Calculated properties

hexafluorobutadiene adsorbed on Si(111), with one H on each top Si atom (not dissociated, surface concentration 0.87E14 cm-2) was studied in r²SCAN+rVV10, where its slab deformation energy equals 0.00 eV, its deformation energy of the adsorbate equals 0.00 eV, its interaction energy of the strained adsorbate and surface in the distortion/interaction analysis equals -0.30 eV and its dispersion component of the adsorption energy from the nonlocal correlation functional equals -0.23 eV.